r2SCAN predicts that S substituting for Ni at the coincidence interface of Si-terminated NiSi2(111) with O-terminated α-quartz SiO2(0001) (most stable site, one solute atom per 0.88 nm², matched at 7:4 surface cells, rotated by 19.1°, SiO2 strained by 2.4% and 2.4%) (remark: an idealized interface, with no sites tried inside the SiO2; the partner has distorted) has a nearest Si neighbour distance from the S solute of 2.17 Å, a nearest O neighbour distance from the S solute of 2.75 Å, a QTAIM charge of the S solute of -1.36 e and a Voronoi cell volume of the S solute of 18.0 Å3.